DFT results

Measurements on undoped Gd2Ti2O7 (cubic pyrochlore, Fd-3m) find a band gap of 3.5 eV. When Zr substituting for Gd in Gd2Ti2O7 (Fd-3m) (1 in 8) is calculated with hybrid DFT (HSE06), the theoretical widest band gap in the vicinity of the Fermi level is 4.055 eV, the theoretical E_gap (HOMO-LUMO) is 0.193 eV, the net μ_spin per cell is 48 μB and the maximum local spin moment is 6.923 μB. We ran GLLB-SC on a (010)-oriented surface of CdBe2Se3 (Fdd2) (5.8 Å film) and found that its theoretical E_gap is 3.79 eV. We ran PET-OMat-S (machine-learned potential) on a neutral Tl antisite on the Sn site (Tl_Sn) in thallium tin trichloride (R-3) (30-atom cell, from the pure elements) (remark: doubtful: it includes the strain energy of another functional's geometry) and found that its defect formation enthalpy ΔH_f is 0.51 eV. We ran BEEF-vdW on a neutral Zn antisite on the Pd site (Zn_Pd) in ZnPd2LaMg (I-4m2) (25-atom cell) and found that its mean density of states in a window of roughly ±0.4 eV centred on E_F is 0.548 states/eV per atom. We ran hybrid DFT (HSE06) on a (11-20)-oriented surface of Al4P2AsSb (P3m1) (4.0 Å film) and found that its mean nearest-neighbor separation is 2.362 Å, its slab thickness between the outermost nuclei is 3.030 Å and its min. internuclear distance is 2.292 Å. We ran hybrid DFT (HSE06) on a (100)-oriented surface of PbSbO2I (Cmcm) (5.7 Å film) and found that its surface energy per unit area is 0.31 J m⁻². When Na substituting for Sr (8-fold site) in SrHfO3 (Cmcm) (1 in 8) is calculated with DFT (r2SCAN), the a-axis lattice constant is 8.129 Å, the cell parameter along the b axis is 8.218 Å, the unit-cell edge length c is 8.188 Å, the average distance from the impurity site to the 8 nearest atoms is 2.813 Å and the volumetric strain based on volume per atom is -0.047 %. When GaNiMgSr (R3m) is calculated with SevenNet-l3i5 (machine-learned potential), the Hill shear modulus is 20.36 GPa, the Young's modulus (Voigt–Reuss–Hill average) is 53.30 GPa, the C11 is 103.5 GPa, the C12 is 42.65 GPa, the C13 is 27.29 GPa and the C33 is 50.77 GPa. We ran hybrid DFT (HSE06) on PtAu (P4/nmm) (remark: doubtful: it includes the strain energy of another functional's geometry) and found that its enthalpy of formation is 0.03 eV atom⁻¹. When vanadium on the Ta site in theta-tantalum nitride (P-6m2) (1 in 18) is calculated with DFT (r2SCAN), the a-axis lattice constant is 2.928 Å, the unit-cell edge length c is 2.872 Å, the average distance from the impurity site to the 6 nearest atoms is 2.201 Å and the volumetric strain based on volume per atom is -0.989 %. We ran HISS on Pb3Ca2As3O12Br (P63/m) and found that its conduction-band effective mass is 0.89 mₑ. We ran revTPSS on Fe2PdB2 (P4/mbm) (remark: doubtful: it includes the strain energy of another functional's geometry) and found that its enthalpy of formation is -0.16 eV atom⁻¹. We ran PET-MAD-S 1.6 (machine-learned potential) on a neutral Ti vacancy (V_Ti) (site 1 of 2) in ordered Zr0.2Ti0.8Se2 (P-3m1) (45-atom cell, from the pure elements) (remark: doubtful: it includes the strain energy of another functional's geometry) and found that its defect formation enthalpy ΔH_f is 7.07 eV. We ran DFT-PBEsol on a (100)-oriented surface of NiV8 (I4/mmm) (13.0 Å film) (remark: doubtful: the cells may be in different spin or electronic states, so their differences needn't come from the stated change) and found that its surface energy per unit area is 3.23 J m⁻². We ran DFT-PBEsol on Pb on the Al site (Pb_Al) (site 3 of 3) in Al6Ru (Cmcm) (1 in 24) and found that its energy of substitution is 1.78 eV. When neutral O at an interstitial site (O_i) in Hf6CN5 (P2/m) (24-atom cell) is calculated with DFT-PBEsol, the mean density of states in a window of roughly ±0.4 eV centred on E_F is 0.206 states/eV per atom. When a neutral Au self-interstitial (Au_i) in Au3Pt2Y3 (P31m) (24-atom cell, from the pure elements) is calculated with PET-OMat-S (machine-learned potential), the defect formation enthalpy ΔH_f is -0.07 eV. We ran hybrid DFT (HSE06) on Al4PbBaS8 (P422) and found that its density is 3.440 g/cm^3, its mean nearest-neighbor separation is 2.390 Å, its a-axis lattice constant is 7.611 Å, its unit-cell edge length c is 5.909 Å, its Ba–neighbour distance averaged over the 8 closest atoms is 3.257 Å and its Pb–neighbour distance averaged over the 8 closest atoms is 3.176 Å. We ran DFT (r2SCAN) on a (311)-oriented surface of Ag3Pt (Pm-3m) (4.8 Å film) and found that its work function Φ is 4.42 eV. When Ti on the Ca site (Ti_Ca) in scheelite-type calcium molybdate (I41/a) (1 in 4) is calculated with DFT (r2SCAN), the energy of substitution is 2.90 eV. When a neutral Hg antisite on the S site (Hg_S) in defect chalcopyrite Al2HgS4 (35-atom cell) is calculated with r2SCAN+D4, the theoretical widest band gap in the vicinity of the Fermi level is 1.583 eV and the theoretical E_gap (HOMO-LUMO) is 0.430 eV. When a neutral Nb vacancy (V_Nb) in a sheet of NbInO3 (30-atom cell) is calculated with DFT (r2SCAN) (remark: doubtful: differences from other cells or methods may come from unequal k-meshes, smearings or other settings), the maximum local spin moment is 0.160 μB. When a (11-20)-oriented surface of NiCoFe2 (R3m) (3.7 Å film) is calculated with HISS, the work function Φ is 3.92 eV. When a (110)-oriented surface of CuNiLaCa (Amm2) (8.5 Å film) is calculated with DFT-PBEsol, the work function Φ is 3.04 eV.